amorphous In-Ga-Zn-O (In:Ga:Zn = 1:4:1), Ga atom (bonded to 4 O at 1.83 to 1.93 Å), pristine, quenched model 5 by r²SCAN with semicore states (remark: such values missed their lab check; a learned potential made the glass; the sign means little, as η is near 1) → ⁷¹Ga quadrupole coupling constant (C_Q) -17.1 MHz
amorphous In-Ga-Zn-O (In:Ga:Zn = 5:1:6), Ga atom (bonded to 5 O; to 4 O without the defect; 3.46 Å from the defect) at an O vacancy holding one H (charge -1; as H on metal; the missing O was bonded to 4 Zn; nearest metals Zn at 1.8 Å, Zn at 1.9 Å, Zn at 2.1 Å, Zn at 2.1 Å and Ga at 3.5 Å) by DFT-r2SCAN (remark: such values missed their lab check; a learned potential made the glass; it may ionize in a larger cell; metals trap two of the electrons, and in HSE06 such forms are almost never as stable as charge +1) → ⁷¹Ga quadrupole coupling constant (C_Q) -11.5 MHz, electric-field-gradient (EFG) asymmetry η 0.56
amorphous indium gallium oxide with an atomic In:Ga ratio of 1:2, Ga atom (bonded to 4 O and 1 H; to 5 O without the defect; 1.75 Å from the defect) at an O vacancy holding one H (charge -1; as H on metal; the missing O was bonded to 1 In and 3 Ga; nearest metals Ga at 1.7 Å, Ga at 1.9 Å, Ga at 2.2 Å, In at 2.5 Å and Ga at 3.4 Å) by HSE06 on r²SCAN geometries (remark: such values missed their lab check; a learned potential made the glass; it may ionize in a larger cell; metals trap two of the electrons, and in HSE06 such forms are almost never as stable as charge +1) → ⁷¹Ga quadrupole coupling constant (C_Q) -8.6 MHz
amorphous indium gallium oxide with an atomic In:Ga ratio of 1:1, Ga atom (bonded to 4 O; 2.34 Å from the defect) at an O vacancy holding two H (charge +2; as one H on metal and a hydroxyl; the missing O was bonded to 3 In and 1 Ga; nearest metals In at 2.0 Å, In at 2.2 Å, Ga at 2.4 Å, In at 2.8 Å and In at 3.8 Å) by HSE06 on r²SCAN geometries (remark: such values missed their lab check; a learned potential made the glass) → ⁷¹Ga quadrupole coupling constant (C_Q) -21.4 MHz
amorphous gallium zinc oxide with an atomic Ga:Zn ratio of 2:1, Ga atom (bonded to 5 O at 1.88 to 2.01 Å), pristine, quenched model 4 by r²SCAN with semicore states (remark: such values missed their lab check; a learned potential made the glass) → ⁷¹Ga quadrupole coupling constant (C_Q) 16.4 MHz
amorphous Ga-Zn oxide (Ga:Zn = 5:1), Ga atom (bonded to 4 O; 3.69 Å from the defect) at interstitial H (charge +1; as a hydroxyl; nearest metals Ga at 2.3 Å, Ga at 2.3 Å, Ga at 2.5 Å, Ga at 3.3 Å and Ga at 3.3 Å) by DFT-r2SCAN (remark: such values missed their lab check; a learned potential made the glass) → ⁷¹Ga quadrupole coupling constant (C_Q) 15.2 MHz, electric-field-gradient (EFG) asymmetry η 0.54
amorphous In-Ga-Zn-O (In:Ga:Zn = 1:2:1), Ga atom (neighbours O at 1.84, 1.86, 1.94, 2.11 and 2.17 Å; nearest metal Ga at 2.87 Å; 3.05 Å from the defect) at an O vacancy (charge +2; the missing O was bonded to 1 In and 2 Ga; nearest metals In at 2.4 Å, Ga at 2.4 Å, Zn at 2.7 Å, Zn at 2.8 Å and Zn at 3.0 Å) by LAK on r²SCAN geometries (remark: such values missed their lab check; a learned potential made the glass) → ⁷¹Ga quadrupole coupling constant (C_Q) 17.7 MHz, electric-field-gradient (EFG) asymmetry η 0.29
amorphous In-Ga-Zn-O (In:Ga:Zn = 2:3:1), Ga atom (bonded to 5 O; 3.38 Å from the defect) at an O vacancy holding two H (charge 0; as two H on metals; the missing O was bonded to 1 In, 2 Ga and 1 Zn; nearest metals Ga at 2.0 Å, Ga at 2.2 Å, In at 2.3 Å, Zn at 2.8 Å and Ga at 3.4 Å) by HSE06 on r²SCAN geometries (remark: such values missed their lab check; a learned potential made the glass) → ⁷¹Ga quadrupole coupling constant (C_Q) 11.3 MHz
amorphous In-Ga-Zn-O (In:Ga:Zn = 4:2:3), Ga atom (bonded to 4 O; 3.69 Å from the defect) at an O vacancy (charge 0; the missing O was bonded to 2 In and 2 Zn; nearest metals Zn at 1.8 Å, In at 1.9 Å, Zn at 2.1 Å, In at 2.4 Å and Ga at 3.4 Å) by LAK on r²SCAN geometries (remark: such values missed their lab check; a learned potential made the glass) → ⁷¹Ga quadrupole coupling constant (C_Q) -9.2 MHz
Ga₂O₃ with an amorphous structure, Ga atom (bonded to 4 O; to 5 O without the defect; 2.36 Å from the defect) at an O vacancy (charge +2; the missing O was bonded to 3 Ga; nearest metals Ga at 2.4 Å, Ga at 2.5 Å, Ga at 2.7 Å, Ga at 3.1 Å and Ga at 3.7 Å) by LAK on r²SCAN geometries (remark: such values missed their lab check; a learned potential made the glass; includes a lasting rearrangement of the glass) → ⁷¹Ga quadrupole coupling constant (C_Q) 16.7 MHz
amorphous indium gallium oxide with an atomic In:Ga ratio of 2:1, Ga atom (bonded to 5 O; 2.91 Å from the defect) at interstitial H (charge +1; as a hydroxyl; nearest metals In at 2.5 Å, In at 2.7 Å, Ga at 2.7 Å, In at 2.7 Å and In at 2.9 Å) by HSE06 on r²SCAN geometries (remark: such values missed their lab check; a learned potential made the glass) → ⁷¹Ga quadrupole coupling constant (C_Q) 15.5 MHz
amorphous indium gallium oxide with an atomic In:Ga ratio of 3:1, Ga atom (bonded to 4 O at 1.78 to 1.93 Å), pristine, quenched model 6 by LAK on r²SCAN geometries (remark: such values missed their lab check; a learned potential made the glass; the sign means little, as η is near 1) → ⁷¹Ga quadrupole coupling constant (C_Q) 20.8 MHz
amorphous In-Ga oxide (In:Ga = 1:5), Ga atom (bonded to 5 O; to 6 O without the defect; 2.17 Å from the defect) at an O vacancy (charge +2; the missing O was bonded to 3 Ga; nearest metals Ga at 1.7 Å, Ga at 2.1 Å, Ga at 2.2 Å, Ga at 2.5 Å and Ga at 3.3 Å) by HSE06 on r²SCAN geometries (remark: such values missed their lab check; a learned potential made the glass) → ⁷¹Ga quadrupole coupling constant (C_Q) 24.7 MHz
amorphous In-Ga-Zn-O (In:Ga:Zn = 1:3:6), Ga atom (bonded to 4 O; 3.59 Å from the defect) at an O vacancy with one H 3.7 Å away (charge -1; as H on metal; the missing O was bonded to 1 Ga and 3 Zn; the metals nearest to the vacant site are Ga at 1.3 Å, Ga at 1.7 Å, Zn at 2.3 Å, Zn at 3.3 Å and Zn at 3.4 Å) by DFT-r2SCAN (remark: such values missed their lab check; a learned potential made the glass; metals trap two of the electrons, and in HSE06 such forms are almost never as stable as charge +1) → ⁷¹Ga quadrupole coupling constant (C_Q) 8.5 MHz, electric-field-gradient (EFG) asymmetry η 0.60
amorphous In-Ga-Zn oxide (In:Ga:Zn = 3:2:1), Ga atom (bonded to 4 O; 3.91 Å from the defect) at interstitial H (charge -1; as H on metal; nearest metals In at 1.8 Å, In at 1.9 Å, Ga at 2.9 Å, Ga at 3.0 Å and Ga at 3.1 Å) by HSE06 on r²SCAN geometries (remark: such values missed their lab check; a learned potential made the glass; usually not the lowest form at this charge; includes a lasting rearrangement of the glass) → ⁷¹Ga quadrupole coupling constant (C_Q) 33.2 MHz
amorphous gallium zinc oxide with an atomic Ga:Zn ratio of 1:5, Ga atom (with a share of the trapped electrons; neighbours O at 1.85, 1.93 and 1.96 Å; nearest metal Ga at 2.58 Å; 1.58 Å from the defect) at an O vacancy holding one H (charge -1; as H on metal; the missing O was bonded to 2 Ga and 1 Zn; nearest metals Ga at 1.4 Å, Ga at 1.6 Å, Zn at 1.7 Å, Zn at 3.2 Å and Zn at 3.3 Å) by HSE06 on r²SCAN geometries (remark: such values missed their lab check; a learned potential made the glass; it may ionize in a larger cell; metals trap two of the electrons, and in HSE06 such forms are almost never as stable as charge +1) → ⁷¹Ga quadrupole coupling constant (C_Q) -29.7 MHz, electric-field-gradient (EFG) asymmetry η 0.34
amorphous Ga-Zn oxide (Ga:Zn = 1:1), Ga atom (bonded to 5 O; 3.93 Å from the defect) at an O vacancy (charge +2; the missing O was bonded to 2 Ga and 1 Zn; nearest metals Ga at 2.7 Å, Ga at 3.2 Å, Ga at 3.3 Å, Zn at 3.4 Å and Ga at 3.5 Å) by LAK on r²SCAN geometries (remark: such values missed their lab check; a learned potential made the glass; includes a lasting rearrangement of the glass) → ⁷¹Ga quadrupole coupling constant (C_Q) 18.1 MHz
amorphous In-Ga-Zn-O (In:Ga:Zn = 4:1:1), Ga atom (bonded to 4 O; to 5 O without the defect; 2.95 Å from the defect) at an O vacancy with one H 4.2 Å away (charge -1; as H on metal; the missing O was bonded to 1 In and 2 Ga; the metals nearest to the vacant site are Zn at 1.7 Å, In at 1.8 Å, In at 2.3 Å, In at 2.4 Å and Ga at 3.5 Å) by DFT-r2SCAN (remark: such values missed their lab check; a learned potential made the glass; metals trap two of the electrons, and in HSE06 such forms are almost never as stable as charge +1) → ⁷¹Ga quadrupole coupling constant (C_Q) 22.5 MHz, electric-field-gradient (EFG) asymmetry η 0.59
amorphous InGaZnO4 (cooled at 3 K/ps), Ga atom (bonded to 5 O; to 4 O without the defect; 3.25 Å from the defect) at an O vacancy with one H 3.6 Å away (charge -1; as H on metal; the missing O was bonded to 2 In and 1 Zn; the metals nearest to the vacant site are Zn at 1.4 Å, Ga at 1.5 Å, In at 2.4 Å, Zn at 2.9 Å and Zn at 3.5 Å) by DFT-r2SCAN (remark: such values missed their lab check; a learned potential made the glass; metals trap two of the electrons, and in HSE06 such forms are almost never as stable as charge +1) → ⁷¹Ga quadrupole coupling constant (C_Q) 12.2 MHz, electric-field-gradient (EFG) asymmetry η 0.68
amorphous In-Ga-Zn oxide (In:Ga:Zn = 3:1:1), Ga atom (bonded to 5 O at 1.87 to 2.09 Å), defect-free, quenched sample 7 by LAK on r²SCAN geometries (remark: such values missed their lab check; a learned potential made the glass) → ⁷¹Ga quadrupole coupling constant (C_Q) -27.1 MHz
amorphous In-Ga-Zn-O (In:Ga:Zn = 2:1:2), Ga atom (bonded to 5 O; to 4 O without the defect; 2.55 Å from the defect) at an O vacancy holding two H (charge 0; as two H on metals; the missing O was bonded to 1 In, 1 Ga and 1 Zn; nearest metals Ga at 1.7 Å, Zn at 2.1 Å, In at 2.2 Å, Zn at 3.4 Å and Ga at 3.5 Å) by DFT-r2SCAN (remark: such values missed their lab check; a learned potential made the glass) → ⁷¹Ga quadrupole coupling constant (C_Q) 4.6 MHz, electric-field-gradient (EFG) asymmetry η 0.89